Computed values

Calculations on Ti2Cu (I4/mmm) with r2SCAN meta-GGA yield a width of the hyperbolic range of photon energy of 0.00 eV, a chroma C* of 6, a lightness L* of 83, a redness a* of -4, a yellowness b* of 5 and a least plasma energy over polarisations of 3.21 eV.
With r2SCAN meta-GGA, we obtain for Hf2AuAl3 (R-3m, No. 166) a width of the hyperbolic range of photon energy of 0.00 eV, a chroma C* of 7, a lightness L* of 78, a redness a* of -4, a yellowness b* of 6 and a least plasma energy over polarisations of 3.37 eV.